r²SCAN+rVV10 predicts that a rearranged form of amorphous HfO2 with F, after adsorbing 6.7 HF per nm² (1.20 nm² cell) (remark: a rebuilt layer, which a real surface needn't reach; from a provisional projection; one patch of a glass that a learned potential made) has a mean fluorine–hafnium ICOHP for added fluorine that is 2-fold coordinated by hafnium and sits over 0.6 Å below at least one of those atoms of -3.53 eV and a mean ICOBI per F–Hf bond for added F coordinated to 2 Hf and lying more than 0.6 Å below at least one of them of 0.35.